| crystal | space group | system | theory | remark | result |
|---|---|---|---|---|---|
| Hf<sub>2</sub>GeN | P6<sub>3</sub>/mmc | - | PET-OMat-S (machine-learned potential) | - | frequency of the lowest Γ-point optical mode (negative values denote imaginary frequencies) 59.36 cm^-1 |
| TaAlBa<sub>2</sub>O<sub>6</sub> | Fm-3m | at 2 GPa | DFT (LDA) | - | frequency of the lowest Γ-point optical mode (negative values denote imaginary frequencies) 143.2 cm^-1; average high-frequency dielectric constant 4.706; long-wavelength index of refraction (isotropic average) 2.169; birefringence (n<sub>e</sub> − n<sub>o</sub>) 0.000 |
| β-MoZnO<sub>4</sub> | - | - | DFT-HSE06 | - | frequency of the lowest Γ-point optical mode (negative values denote imaginary frequencies) 81.08 cm^-1 |
| Sn<sub>2</sub>Ge<sub>4</sub>SiC | Fmm2 | under uniaxial strain of +1.6% in the [001] direction | SevenNet-0 (machine-learned potential) | doubtful: it relaxed to a cell whose proportions differ from the given one's by over 8% | frequency of the lowest Γ-point optical mode (negative values denote imaginary frequencies) 58.60 cm^-1 |
| MnV<sub>3</sub> | P4/mmm | - | DFT-HSE06 | - | frequency of the lowest Γ-point optical mode (negative values denote imaginary frequencies) 201.1 cm^-1 |
| WPt5 | P-62m | - | DFT-r2SCAN | - | frequency of the lowest Γ-point optical mode (negative values denote imaginary frequencies) 73.50 cm^-1 |
| Sb<sub>2</sub>SnSe<sub>5</sub> | P1 | (001) biaxial strain, ε = -0.8% | rVV10 | - | frequency of the lowest Γ-point optical mode (negative values denote imaginary frequencies) 33.91 cm^-1 |
| Bi<sub>2</sub>Sc<sub>6</sub>SbS<sub>3</sub> | C2/m | under uniaxial strain of -0.8% in the [010] direction | DFT-PBEsol | - | frequency of the lowest Γ-point optical mode (negative values denote imaginary frequencies) 70.00 cm^-1 |
| MgK<sub>2</sub>GeSe<sub>4</sub> | I-42m | - | DFT-r2SCAN | - | frequency of the lowest Γ-point optical mode (negative values denote imaginary frequencies) 78.77 cm^-1; average high-frequency dielectric constant 4.681; long-wavelength index of refraction (isotropic average) 2.163; birefringence (n<sub>e</sub> − n<sub>o</sub>) 0.163 |
| BiRu<sub>2</sub>Mn | Fm-3m | - | DFT (LDA) | - | frequency of the lowest Γ-point optical mode (negative values denote imaginary frequencies) 165.2 cm^-1 |
| TaCa<sub>2</sub>O<sub>4</sub> | I4/mmm | at 2 GPa | DFT-r2SCAN | - | frequency of the lowest Γ-point optical mode (negative values denote imaginary frequencies) -25.66 cm^-1 |
| ordered GaTe<sub>0.125</sub>Se<sub>0.875</sub> | P3m1 | under uniaxial strain of -0.75% in the [11-20] direction | rVV10 | - | frequency of the lowest Γ-point optical mode (negative values denote imaginary frequencies) 11.78 cm^-1 |
| Ag2HgSnS3Se | Cm | +2% uniaxial strain along [010] | DFT-r2SCAN | - | frequency of the lowest Γ-point optical mode (negative values denote imaginary frequencies) 18.42 cm^-1 |
| Cu<sub>2</sub>LuLaO<sub>2</sub>S<sub>2</sub> | P4mm | - | DFT-r2SCAN | - | frequency of the lowest Γ-point optical mode (negative values denote imaginary frequencies) 45.87 cm^-1 |
| ordered Cd<sub>0.25</sub>Hg<sub>0.5</sub>Zn<sub>0.25</sub>Te | P-4m2 | (110) in-plane biaxial strain of +2%, no out-of-plane cell relaxation | DFT-PBEsol | - | frequency of the lowest Γ-point optical mode (negative values denote imaginary frequencies) 25.10 cm^-1 |
| N<sub>2</sub>S<sub>3</sub>O<sub>2</sub> | C2/c | at 4 GPa | PET-OMat-S+D3(BJ) (machine-learned potential) | - | frequency of the lowest Γ-point optical mode (negative values denote imaginary frequencies) 55.59 cm^-1 |